Calculations on Hf<sub>5</sub>ZrO<sub>6</sub> [P-6] (+3% shear strain between [1-100] and [0001]) with SevenNet-0 (machine-learned potential) yield an E<sub>strained</sub> − E<sub>unstrained</sub> of 3.217 meV/atom and a tangential stress of 2.711 GPa. Calculations on Sr<sub>3</sub>Al<sub>2</sub>As<sub>3</sub>P [C2] (+2.4% uniaxial strain along [100]) with hybrid DFT (HSE06) (remark: without LO-TO splitting) yield an ω<sub>max</sub>(Γ) of 394 cm-1. Calculations on MgAg<sub>2</sub>Al<sub>2</sub> [C2/m] with DFT-PBEsol yield a mean density of states in a window of roughly ±0.2 eV centred on E<sub>F</sub> of 0.265 states/eV per atom, a Voigt–Reuss–Hill shear modulus of 24.81 GPa, a VRH Young's modulus of 67.67 GPa, a Poisson's ratio ν<sub>H</sub> in the Hill approximation of 0.364, a longitudinal sound velocity v<sub>l</sub> (polycrystalline) of 4.522 km/s and a transverse wave speed c<sub>T</sub> in a polycrystalline solid of 2.093 km/s. With r²SCAN+D3(BJ), we obtain for 3R-NbS2 [R3m] (+3% shear strain between [11-20] and [0001]) a mean density of states in a window of roughly ±0.2 eV centred on E<sub>F</sub> of 0.923 states/eV per atom, an average electron speed at the Fermi level of 2.192 10⁵ m/s, an E<sub>strained</sub> − E<sub>unstrained</sub> of 0.584 meV/atom and a tangential stress of 0.325 GPa. Calculations on Hg<sub>6</sub>MgS<sub>2</sub>Se<sub>5</sub> [R3m] with DFT-PBEsol yield a V/N of 27.4 Å3/atom. Calculations on SnAs [P6<sub>3</sub>/mmc] with DFT (r2SCAN) yield a V/N of 24.2 Å3/atom. Calculations on Nb2W2RuC5 [P3m1] with DFT (r2SCAN) yield a ΔE<sub>f</sub> of -0.09 eV atom⁻¹. Calculations on Nb<sub>4</sub>Se<sub>3</sub>S [P-6m2] (at 15 GPa) with PET-OMat-S (machine-learned potential) (remark: without LO-TO splitting) yield an ω<sub>max</sub>(Γ) of 368 cm-1. With MS0, we obtain for Mg<sub>2</sub>YCo<sub>2</sub> [I4/mmm] a mean density of states in a window of roughly ±0.2 eV centred on E<sub>F</sub> of 0.765 states/eV per atom, a spin polarisation near the Fermi level of -24.26 % and a largest local magnetic moment (spin contribution) of 1.598 μB. Calculations on SrAg2SiSTe3 [Cm] (on the lattice of BaAg2SiSTe3) with WC yield a theoretical energy gap of 0.63 eV. With DFT-PBEsol, we obtain for LiHg<sub>2</sub>TlSe<sub>2</sub>S<sub>2</sub> [C2] a V/N of 26.0 Å3/atom. With hybrid DFT (HSE06), we obtain for ZrPtSe<sub>2</sub>Te<sub>2</sub> [P3m1] (remark: doubtful: it includes the strain energy of another functional's geometry) a ΔE<sub>f</sub> of -0.88 eV atom⁻¹. Calculations on BaLuO<sub>2</sub>Cl [P4mm] with DFT-PBEsol (remark: without LO-TO splitting) yield an ω<sub>max</sub>(Γ) of 455 cm-1. Calculations on Zr2Te3SeCl4 [Cm] with PET-MAD-S 1.6 (machine-learned potential) yield a wavenumber of the lowest-lying optical phonon at the Brillouin zone centre (negative if imaginary) of 44.00 cm-1. Calculations on Ga<sub>4</sub>SiGeSe<sub>2</sub> [I-4] with PBEsol+D3(BJ) yield a V/N of 22.9 Å3/atom. With DFT-PBEsol, we obtain for LiCo<sub>2</sub>GaSe<sub>4</sub> [I-42m] a wavenumber of the lowest-lying optical phonon at the Brillouin zone centre (negative if imaginary) of 78.87 cm-1.